Q: What does rVV10 give for TiMoS3Se (#156)?
A: The lowest optical phonon at the zone centre (negative if imaginary) is 26.85 cm⁻¹.

Task: estimate the PBEsol result for FrInO2 (#122) (under uniaxial strain of +2% in the [100] direction).
Answer: lowest optical phonon at the zone centre (negative if imaginary) 57.33 cm⁻¹, mean electronic relative permittivity 4.238 and long-wavelength refractive index (mean over directions) 2.059

Task: estimate the MACE-MPA-0 (machine-learned potential) result for WCuAl (#74).
Answer: lowest optical phonon at the zone centre (negative if imaginary) 81.36 cm⁻¹

Q: What does MACE-MPA-0 (machine-learned potential) give for Au3In (#59) (+1.5% biaxial strain parallel to (001))?
A: The lowest optical phonon at the zone centre (negative if imaginary) is 28.52 cm⁻¹.

Task: estimate the PET-OMat-S (machine-learned potential) result for Ba3SrGe2S8 (#6).
Answer: lowest optical phonon at the zone centre (negative if imaginary) -35.04 cm⁻¹

Task: estimate the r2SCAN result for Co3PdGeSi3 (#146).
Answer: lowest optical phonon at the zone centre (negative if imaginary) 125.6 cm⁻¹

Task: estimate the r2SCAN result for CdZn3Si2O8 (#166).
Answer: lowest optical phonon at the zone centre (negative if imaginary) 74.12 cm⁻¹, mean lattice thermal conductivity at 300 K 4.136 W/(m K), lattice thermal conductivity across the c axis at 300 K 4.331 W/(m K), lattice thermal conductivity along the c axis at 300 K 3.745 W/(m K) and mean lattice thermal conductivity at 300 K with a single isotope of each element 4.177 W/(m K)

Q: What does PBEsol give for Ni5Tl (Cmmm)?
A: The lowest optical phonon at the zone centre (negative if imaginary) is 107.7 cm⁻¹.

Q: What does PBEsol give for ordered Mg0.5Cd0.5S (#123)?
A: The lowest optical phonon at the zone centre (negative if imaginary) is 76.85 cm⁻¹.

Task: estimate the PBEsol result for ZrAuPdAl (#216).
Answer: lowest optical phonon at the zone centre (negative if imaginary) 72.67 cm⁻¹

Q: What does r2SCAN give for AuGaTe2 (#122)?
A: The lowest optical phonon at the zone centre (negative if imaginary) is 19.64 cm⁻¹.

Q: What does HSE06 give for Ag2HgSiSSe3 (Cm)?
A: The lowest optical phonon at the zone centre (negative if imaginary) is 23.86 cm⁻¹.